Simulation summary

With r2SCAN, we obtain for the (100) Ag2 Al1 B1 Se4 surface (space group I-4) (14.4 Å thick) a theoretical electronic band gap of 1.0 eV.
Calculations on Cd8 S1 Se3 Te4 (space group Pm) with Stillinger-Weber (force field) yield a volume per atom of 30 Å3/atom.
Calculations on Pb2 Sn2 Ta11 Ti1 (space group C2) with SevenNet-0 (machine-learned potential) yield a ΔHf of 0.1 eV/atom.
With r2SCAN, we obtain for Au1 Ga1 Mg2 Sr1 (space group I4mm) a DOS within ~0.4 eV of EF of 0.556 states/eV per atom.
Calculations on a Se substitutional on S (Se_S) (site 1 of 2) in B2 Ba2 Ca1 S6 (space group C2/m) (1-in-18 replacement) with r2SCAN yield a lattice parameter a of 11.60 Å, a unit-cell parameter b of 6.588 Å, a c lattice constant of 8.019 Å, a mean shortest interatomic distance from the doping site of 1.954 Å and a lattice volume change on a per-atom basis of 0.754 %.
With LDA, we obtain for the (110) Ag1 Mg1 Sn1 surface (space group I4/mmm) (4.5 Å thick) a theoretical electronic band gap of 0.0 eV.
Calculations on MgCdSn2O6 (space group R3) with TASK yield an electron band mass of 0.30 mₑ.
With r2SCAN, we obtain for the (010) In1 Pt2 Y1 surface (space group P2_1/m) (8.7 Å thick) a surface formation energy of 1.4 J/m².
Calculations on the (11-20) As1 Ca2 Cu2 Sb1 surface (space group P-6m2) (8.6 Å thick) with PBEsol yield a theoretical Eg^dir of 0.585 eV.
With r²SCAN+SOC, we obtain for the (11-20) P1 Te1 Y2 surface (space group P6_3/mmc) (6.1 Å thick) (remark: doubtful: it includes the strain energy of another functional's geometry) a surface formation energy of 1.2 J/m².
Calculations on W3Si5C8 (space group Pm) with r²SCAN+SOC (remark: doubtful: the cell's symmetry or starting geometry may have kept it from a lower structure) yield a DOS within ~0.4 eV of EF of 0.328 states/eV per atom.
With SevenNet-0 (machine-learned potential), we obtain for the (100) surface of CoTe2 (space group C2/m) (9.6 Å film) a surface formation energy of 0.4 J/m².